First-principles data

With HSE06, we obtain for ordered Mg0.6Zn0.4O (R-3m, rhombohedral) a calculated E_g^dir of 4.75 eV.

With HSE06, we obtain for Ge1 Mg2 P4 Si1 (I-4, tetragonal) a calculated E_g^dir of 2.07 eV and a calculated E_g (with SOC) of 2.06 eV.

Calculations on Mo1 Sb1 Ti1 (I4/mmm, tetragonal) with r2SCAN yield a formation energy of -0.12 eV per atom.

With r2SCAN, we obtain for LiHg10Zn6RuO18 (P1) a formation energy of -0.81 eV per atom.

With r2SCAN+rVV10, we obtain for a (10-14) slab of N4 Sc5 Zr1 (P-3m1, trigonal) an electron work function of 2.86 eV.

With r2SCAN+D4, we obtain for TiCl2 (titanium(II) chloride) (P63/mmc, hexagonal) a bulk modulus K of 26 GPa.

With r2SCAN, we obtain for the (111) surface of Mo3Zn (Pm-3n) a surface energy γ of 2.89 J/m^2.

Calculations on Cu1 Ga3 Ni4 (Cmmm, orthorhombic) with r2SCAN yield a mass density of 9.04 g/cm3, a ΔE vs. competing phases of 7 meV per atom, an atomization energy per atom of 4.20 eV per atom and a density of states at the Fermi level of 0.51 per eV per atom.

With r2SCAN+rVV10, we obtain for Cu1 Li1 Sc2 Se4 (Pm, monoclinic) a mean atomic volume of 21.3 Å3/atom.

Calculations on S2 Sc2 Te1 (Fdd2, orthorhombic) with r2SCAN yield a rigidity modulus of 34 GPa and an E-modulus of 83 GPa.

Calculations on antiperovskite Nd3SnN with r2SCAN yield a mean atomic volume of 25.0 Å3/atom.

With r2SCAN+rVV10, we obtain for In1 O1 Ti2 (P63/mmc, hexagonal) a mass density of 6.67 g/cm3, an atomization energy per atom of 5.31 eV per atom and a density of states at the Fermi level of 0.681 per eV per atom.

With r2SCAN, we obtain for the (0001) surface of Ni4Ga2Ge5 (R3m) (slab: large) an E_ad of H using r²SCAN of -0.08 eV, a r²SCAN adsorption energy of CO of -0.89 eV and a r2SCAN adsorption energy of H relative to that of CO of 0.81 eV.

Calculations on La2 Pt2 Y1 (R-3, rhombohedral) with r2SCAN yield a rigidity modulus of 16 GPa and an E-modulus of 44 GPa.

Calculations on ZrO2 (zirconium(IV) oxide) (P21/m, monoclinic) with r2SCAN yield a mass density of 5.41 g/cm3, a ΔE vs. competing phases of 66 meV per atom and an atomization energy per atom of 7.47 eV per atom. In experiments on ZrO2 (monoclinic, P21/c), the density is 5.73 g/cm³ and the cohesive energy is 7.562 eV per atom (0 K).

Calculations on MoAs23Te12Se24 (P1) with r2SCAN+rVV10 yield a bulk modulus K of 27 GPa.